Calculated properties

r²SCAN run on Ba2YbSc2S6 (space group C2/c) finished: net magnetic moment μ = 0.00 μB per atom
r²SCAN+rVV10 run on AgAlSe4Sn (space group #82) finished: net magnetic moment μ = 0.00 μB per atom
r²SCAN run on B4HfN4Ti5 (space group #166) finished: net magnetic moment μ = 0.00 μB per atom
r²SCAN run on Al11Cu5Li16 (space group #217) finished: net magnetic moment μ = 0.00 μB per atom
HSEsol run on Be4MgTe5 (space group #4) finished: net magnetic moment μ = 0.00 μB per atom
HSE06+D3 run on NbS4Tc (space group #6) finished: net magnetic moment μ = 0.00 μB per atom
HSE run on B3O6Y (space group #146) finished: net magnetic moment μ = 0.00 μB per atom
r²SCAN run on Be6CoFe (space group #225) finished: net magnetic moment μ = 0.45 μB per atom